formula & symmetry & system & theory & remark & result \\
\hline
rhombohedral MoS2 & - & point defect N_S, under growth conditions most conducive to the defect, on the 3a site at (0, 0, 0.25) & r2SCAN+rVV10 with HSE06 band edges & - & formation energy at the VBM for charge state 0 1.65 eV; formation energy at the VBM for charge state -1 1.80 eV \\
Lu1 O4 Ta1 & #88 & point defect H_i & DD-RSH-CAM & - & (1+/1−) transition level above the valence band 4.94 eV; (1+/1−) transition level below the conduction band 2.30 eV \\
Ga1 I3 O9 & #173 & point defect Zn_Ga & r2SCAN with HSE06 band edges & further charges may be stable & (3+/2+) triple donor level above the valence band 0.47 eV; (3+/2+) triple donor level below the conduction band 4.44 eV; (0/1−) acceptor level above the valence band 1.27 eV; (0/1−) acceptor level below the conduction band 3.64 eV \\
Ag2 Cd1 O4 & #88 & point defect Ag_Cd & DFT-HSE06 & - & (1+/0) donor level above the valence band 0.61 eV; (1+/0) donor level below the conduction band 1.54 eV; (0/1−) acceptor level above the valence band 1.81 eV; (0/1−) acceptor level below the conduction band 0.34 eV \\
Al1 Ge1 Li1 & #216 & point defect Ge_i & DD-RSH-CAM & further charges may be stable & (2+/1+) double donor level above the valence band 0.31 eV; (2+/1+) double donor level below the conduction band 0.05 eV; (1+/0) donor level above the valence band 0.34 eV; (1+/0) donor level below the conduction band 0.01 eV \\
Bi4 O11 Ta2 & #2 & point defect Ta_i & r2SCAN with HSE06 band edges & further charges may be stable & zero-phonon line (ZPL) for hole capture at q = +4 2.46 eV; reorganization energy for hole capture by the q = +4 defect 0.89 eV; emission maximum assuming radiative hole capture by a center of charge +4 1.58 eV; PL FWHM (300 K, hole capture, initial charge +4) 0.59 eV \\
(110) Cd1 Hg3 Se4 surface & #31 & terminated by CdSe over HgSe & r2SCAN+rVV10 & - & E_surf 0.32 J m-2 \\
CdSiAsP & Cc & O on As's site & r2SCAN with HSE06 band edges & - & PL FWHM (300 K, hole capture, initial charge -1) 0.41 eV \\